Computed values

According to RPBE, diffusion of the interstitial N along the coincidence interface of RuAl(110) with Ta-terminated WC-type TaN(0001) (matched at 6:10 surface cells, rotated by 24.7°, TaN strained by 1.6% and -0.5%) (remark: the same calculation in r2SCAN missed its lab check; an idealized interface) has a point-defect segregation energy from bulk RuAl (negative if exothermic) of -1.52 eV.
At the r2SCAN level, diffusion of the interstitial B along the Σ7 (321)[-111] symmetric tilt grain boundary in CsCl-type RuAl (remark: not checked against measurements) shows a point-defect segregation energy from bulk RuAl (negative if exothermic) of -1.47 eV.
At the r2SCAN level, diffusion of the Al self-interstitial along the coincidence interface of RuAl(110) with O-terminated α-quartz SiO2(0001) (lattices matched 10:6 by surface cells, in-plane rotation 0°, SiO₂ lattice strained to fit by 1.1% and -1%) (remark: this method missed its lab check; an idealized interface; the host has moments that may be an artifact; not relaxed in its magnetic state; the defect's lowest form includes an antisite, and might come apart; the interface was relaxed in a higher electronic state) shows a point-defect segregation energy from bulk RuAl (negative if exothermic) of -5.38 eV.